Computed values

GaAlBi2O6 [Cm] was studied in SevenNet-0 (machine-learned potential) (remark: doubtful: the cell and its end members may not have kept one structure), where its formation energy referenced to the Cm phases of BiGaO3 and BiAlO3 equals 4.597 meV per atom.